DFT results

1. lithium- and silicon-codoped wurtzite AlN, with 2.08% and 4.17% of cation sites occupied, respectively, single-domain, fully relaxed Al45Si2LiN48 supercell, one special quasi-random structure: PBEsol (remark: not checked against measurements) piezoelectric constant e33 1.61 C/m², piezoelectric constant e31 -0.64 C/m², piezoelectric constant e15 -0.34 C/m², piezoelectric constant e31,f of a clamped film -1.13 C/m²
2. gas-phase ion-pair dissociation e⁻ + TaFCl3 → TaFCl2⁺ + Cl⁻ + e⁻: r2SCAN-D4//ωB97X-D3(BJ) (remark: not checked against measurements) thermochemical threshold energy at 0 K 8.48 eV
3. disordered RuO2/Ru(0001) with 3.8 OH nm⁻², a stand-in for ruthenium's native oxide, MoCl5 adsorbed on a full inhibitor layer of (dimethylamino)trimethylsilane (bound by SiMe3(NMe2) + H* → SiC3H9* + C2H7N; 2.5 per nm²), 1.57 nm² of surface per supercell: optB88-vdW//r2SCAN+rVV10 (remark: not checked against measurements; its electronic state is in doubt; one patch of a glass that a learned potential made) molecular adsorption energy (negative if bound) -0.82 eV
4. Pt2Al3 (space group P-3m1, trigonal), interstitial Al: PBEsol (remark: the same calculation in r2SCAN missed its lab check on diffusion in compounds) migration barrier (in the basal plane) 1.03 eV, activation energy of diffusion, formation plus migration (in the basal plane, stoichiometric crystal at 300 °C) 2.24 eV, migration barrier (along c) 0.60 eV, activation energy of diffusion, formation plus migration (along c, stoichiometric crystal at 300 °C) 1.81 eV
5. the gas-phase dissociative electron attachment e⁻ + RhI4 → RhI3 + I⁻: CCSD(T)//ωB97X-D3(BJ) (remark: not checked against measurements; a ground state's spin is unsure) thermochemical threshold energy at 0 K -1.61 eV
6. P42/nmc tetragonal Hf0.5Zr0.5O2, Ca on 3.12% of cation sites, compensating O vacancies on 1.56% of O sites, in-plane lattice fixed to the polar phase's (111) plane at -1% biaxial strain, most stable orientation of this phase, one Zr16Hf15CaO63 special quasirandom structure: HSE06 on r2SCAN+rVV10 geometries (remark: not checked against measurements; the tetragonal cell is distorted, and is tetragonal only on average) calculated band gap (counting any defect levels) 5.60 eV
7. gas-phase DEA channel Mo(OH)4 + e⁻ → Mo(OH)3 + OH⁻: CCSD(T)//ωB97X-D3(BJ) (remark: not checked against measurements) thermochemical threshold energy at 0 K 1.80 eV
8. R-type (AbA BcB) heterobilayer of WSSe atop MoSe2 (Se-W-S with Se at the interface), sites labeled bottom to top, uppercase for anions and lowercase for cations, strained to the same lattice parameter: rev-vdW-DF2 in Quantum ESPRESSO on VASP's geometries (remark: not checked against measurements; a Janus layer's step is sensitive to this code's pseudopotentials) electrostatic potential step (vacuum above minus below) -649.4 mV
9. bare α-Al2O3(0001), ligand transfer O* + CF4 → O-CF3* + F*, which hands F to a top Al atom (originally bonded to 3 O), 1.37 nm² cell: transition-state theory on rev-vdW-DF2//r2SCAN+rVV10 (remark: not checked against measurements) log10 of the rate of crossing the barrier in s⁻¹ (from the gas at 1 Torr, per free site, 150 °C) -14.2, log10 of the rate of crossing the barrier in s⁻¹ (from the gas at 1 Torr, per free site, 250 °C) -11.0, log10 of the rate of crossing the barrier in s⁻¹ (from the gas at 1 Torr, per free site, 350 °C) -8.9, log10 of the rate constant of crossing the barrier in s⁻¹ (from the adsorbed state, 150 °C) -6.7, log10 of the rate constant of crossing the barrier in s⁻¹ (from the adsorbed state, 250 °C) -3.1, log10 of the rate constant of crossing the barrier in s⁻¹ (from the adsorbed state, 350 °C) -0.6
10. gaseous TiBr3, name: titanium tribromide: r2SCAN-D4//ωB97X-D3(BJ) (remark: not checked against measurements) adiabatic ionization energy 8.38 eV, vertical electron affinity 1.67 eV, adiabatic electron affinity 2.03 eV, anion vertical detachment energy 2.43 eV
11. neutral I atom interacting with a neutral Os atom in vacuum, lowest electronic state found, relative to the separated-atom limit: scalar-relativistic MP2 (remark: not checked against measurements) interaction energy (0.5 Å apart) 4305.1 eV, interaction energy (0.6 Å apart) 2392.3 eV, interaction energy (0.7 Å apart) 1381.3 eV, interaction energy (0.8 Å apart) 821.3 eV, interaction energy (0.9 Å apart) 509.3 eV, interaction energy (1 Å apart) 324.8 eV
12. H–Si(100)(2×1) with one Si–H bond per dimer atom, Si atom (in C5H13O2Si; bonded to 2 O and C, and to Si of the surface) of the adsorbed product of the step Si-H* + Si(nPr)(OMe)3 → Si-Si(nPr)(OMe)2* + MeOH, areal coverage of 0.85 per square nanometer: HSE06 ΔSCF on r2SCAN+rVV10 geometries (remark: not checked against measurements; the product may have lower forms) core-level Si 2p3/2 binding-energy shift (relative to Si bonded to 3 O and C in gaseous Si(nPr)(OMe)3) -1.63 eV
13. zb-AlN with 4.17% of the cation sites and 4.17% of the N sites left vacant for charge compensation, variable-cell relaxation to zero stress, Al46N46 supercell: r2SCAN+rVV10 effective coordination number of Al 3.8, mean bond length of Al 1.881 Å, effective coordination number of N 3.9, mean bond length of N 1.881 Å
14. Ni-terminated (100) surface of δ-phase Ni2Si with adsorbed Si atoms (lattice axes b < a < c), slab area 1.05 × 10⁻¹⁴ cm² per cell: rev-vdW-DF2 work function (9.6 per nm²) 4.79 eV, mean Bader charge per adsorbate (9.6 per nm²) 0.23 e, work function (11.5 per nm²) 4.77 eV, mean Bader charge per adsorbate (11.5 per nm²) 0.19 e, work function (13.4 per nm²) 4.92 eV, mean Bader charge per adsorbate (13.4 per nm²) 0.17 e
15. β-Si3N4 (space group P63/m), interstitial Ag, in the lowest form on its migration path: PBEsol (remark: not checked against measurements) relaxation volume (charge +1, Fermi level at the valence band top) 3.7 Å³, relaxation volume (charge +1, Fermi level at the conduction band bottom) 5.8 Å³
16. interstitial La atom in a-SiOₓ (x = 1.5), mean of per-cell minimum-energy sites: DD-PBE0 on r2SCAN geometries (remark: not checked against measurements; the glass is a bond-switching model) transition level above valence band (+3/+1) 1.78 eV, transition level above valence band (+1/0) 3.79 eV